Calculated properties

Q: What does r2SCAN+rVV10 give for Ga1 I4 K1 Na2 in P2/m?
A: The energy above hull is 61 meV/atom, the cohesive energy is 2.72 eV/atom, the density is 3.84 g/cm³ and the formation energy with spin-orbit coupling is -1.197 eV/atom.

Task: estimate the DFT-r2SCAN result for Ge1 Hf1 Pd1 in P21/m.
Answer: plasma frequency 1.72 eV, rms Fermi velocity 2.97 ×10⁵ m/s, resistivity times mean free path 52.7 ×10⁻¹⁶ Ω m², lowest plasma frequency 1.29 eV, highest plasma frequency 2.29 eV and resistivity times mean free path along best axis 32.6 ×10⁻¹⁶ Ω m²

Q: What does r2SCAN+rVV10 give for Ba6 Bi2 N1 O1 in Fm-3m?
A: The plasma frequency is 2.55 eV, the rms Fermi velocity is 4.83 ×10⁵ m/s and the resistivity times mean free path is 37.0 ×10⁻¹⁶ Ω m².

Q: What does DFT-r2SCAN give for Cd1 O6 Ru1 Te1 in P-31c?
A: The hole mass (in the ab plane) is 2.3 m_e.

Task: estimate the r2SCAN+U result for K2CoO3 in Cmcm.
Answer: largest spin moment within a sphere 2.11 μB

Task: estimate the DFT-r2SCAN result for Ca1 Mg1 Pt1 Sn1 in Amm2.
Answer: width of hyperbolic range 0.00 eV and mean interband ε2 from 800 to 2500 nm 31

Q: What does DFT-r2SCAN give for Mo5 Ta1 in Cmmm?
A: The mean interband ε2 from 800 to 2500 nm is 29.

Task: estimate the r2SCAN+rVV10 result for Sr2ZnAs2 in Cmc21.
Answer: distance to the next valence band 0.09 eV

Task: estimate the DFT-r2SCAN result for Al2 Ir1 Mn2 Rh1 Ti2 in P-4m2.
Answer: electrons per atom (filled shells, Ir 5d) 8.0, band centre from the Fermi level (filled shells, Ir 5d) -4.05 eV, electrons per atom (filled shells, Al 3p) 2.5 and band centre from the Fermi level (filled shells, Al 3p) -3.71 eV

Q: What does r2SCAN+rVV10 give for Br8 K3 Na1 Tl4 in R-3m?
A: The hole mass (in the ab plane) is 2.1 m_e and the hole mass (along c) is 0.63 m_e.

Task: estimate the DFT-r2SCAN result for YSc2In in P4/mmm.
Answer: plasma frequency 2.63 eV, rms Fermi velocity 2.79 ×10⁵ m/s, resistivity times mean free path 23.1 ×10⁻¹⁶ Ω m², lowest plasma frequency 2.36 eV, highest plasma frequency 2.76 eV and resistivity times mean free path along best axis 20.8 ×10⁻¹⁶ Ω m²

Q: What does DFT-r2SCAN give for Ge2 Sb2 Ta1 Zr1 in P4mm?
A: The reflectance (450 nm) is 55 %, the reflectance (550 nm) is 51 %, the reflectance (633 nm) is 49 % and the reflectance (650 nm) is 49 %.